Simulation summary

crystal, symmetry, system, functional, remark, result
orthorhombic HfO2 (hafnium oxide), Pca21, "polar orthorhombic, axes b < c < a, shear on the (001) plane along [010], other stress components relaxed", DFT (PBEsol), -, true shear stress (at 1.4% shear strain) 1.31 GPa; true shear stress (at 3.5% shear strain) 3.25 GPa; true shear stress (at 7% shear strain) 6.32 GPa; true shear stress (at 8.8% shear strain) 7.72 GPa; true shear stress (at 10.5% shear strain) 8.81 GPa; true shear stress (at 10.9% shear strain) 8.97 GPa
otherwise H-terminated Si(110), -, "reaction Si(SiH3)4(g) → Si(SiH3)3* + SiH3* (dissociative adsorption) at two bonded surface atoms (bare Si and bare Si), calculated in a cell of 1.25 square nanometers", HSE06-D3(BJ)//r²SCAN+rVV10, not checked against measurements, adsorption energy before reaction (negative if bound) -0.95 eV; reaction energy (from the separated reactants to the product) -2.68 eV
Cl_O in amorphous In-Ga-Zn-O (In:Ga:Zn = 4:2:3), -, "site: O, original bond lengths: O–Ga 1.89 and 1.92 Å, O–In 2.29 and 2.30 Å", DFT (r2SCAN), a learned potential made the glass; not checked against measurements; one site in one model; may include the glass's own relaxation, "Fermi level, counted upwards from the conduction band minimum, at which the ion takes two electrons and parts into a neutral O vacancy and a distant ion (charge +1) 0.63 eV"
reaction ZrF4* + Si* → ZrF3* + SiF* on Si-terminated ZrSi2(021) (axes c < a < b), -, -, optB88-vdW//rev-vdW-DF2, this method puts whole depositions too far uphill, reaction energy (each species adsorbed separately) -0.09 eV